Computed values

| Crystal | Symmetry | System | Theory | Remark | Result | experimental value |
|---|---|---|---|---|---|---|
| α-cristobalite silica | - | (100) surface, 5.0 Å thick film | r²SCAN | - | surface energy 0.8 J/m² | SiO2 (phase not stated): mean surface energy = 0.287 J/m² |
| Zr$_4$Ni$_3$PdSn$_4$ | P$\bar{4}$3m, #215 | - | r²SCAN | - | hole mass (harmonic mean over directions) 0.520 m_e; shear modulus (Hill average) 75.04 GPa; Young's modulus (Hill average) 189.0 GPa; highest zone-centre vibration of the computed cell 228.9 cm⁻¹; energy of mixing from ZrNiSn and ZrPdSn in the F-43m structure 8.770 meV/atom; Poisson's ratio (Hill average) 0.259 | - |
| Sc$_2$In$_2$AlN$_5$ | Imm2, #44 | (010) surface, 9.1 Å thick film | GGA-PBEsol | - | surface energy 1.0 J/m² | - |
| 3R-niobium disulfide | - | 2D form, 2 ML | PBE+D3(BJ) | - | mean distance to the nearest neighbour 2.467 Å; height between the outermost atoms 9.065 Å; mean spacing of the layers 5.928 Å | - |
| Sn$_3$S$_5$Se | P3m1, #156 | Br on the Se site, 1 out of 4 | PBE+D3(BJ) | - | lattice constant a 3.702 Å; lattice constant c 17.67 Å; mean distance from the doped site to its 3 nearest neighbours 2.869 Å; change in volume per atom 0.643 % | - |
| KLaSi$_2$O$_6$ | Pmn2$_1$, #31 | - | GGA-PBEsol | - | mean electron effective mass 0.54 electron masses | - |
| NiAu | P4/mmm, #123 | (110) surface, 4.2 Å thick film | EAM (force field) | - | surface energy 1.3 J/m² | - |
| Janus PtSSe | P3m1 | sheet, 2 layers | DFT-LDA | doubtful | ionization potential 5.9 eV | - |
| MnZnS2 | P3m1 | (11-20) surface, 7.7 Å film | DFT-LDA | not the ground state; doubtful: it includes the strain energy of another functional's geometry | surface energy 0.6 J/m² | - |
| Ag$_2$NiSn | P4/nmm, #129 | - | DFT-LDA | - | density of states within about 0.4 eV of the Fermi level 0.460 states/eV per atom | - |
| Bi$_2$SSe$_2$ | R$\bar{3}$m, #166 | - | HSE06@PBE | - | calculated band gap 0.5 eV | - |
| niobium disilicide | P3$_2$12, #153 | neutral Si vacancy, Nb-rich environment, 27 atoms per supercell | GGA-PBEsol | - | formation energy 2.0 eV | - |